First-principles data

1. CuAuTeSe3 (space group P2_1/m): DFT (r2SCAN) real relative permittivity (n² − k²) at 633 nm 7.6, imaginary part of the dielectric constant at a wavelength of 633 nm 15
2. Pt7InBi2P2 (space group I4/mmm): DFT (r2SCAN) real relative permittivity (n² − k²) at 633 nm -2.3, imaginary part of the dielectric constant at a wavelength of 633 nm 32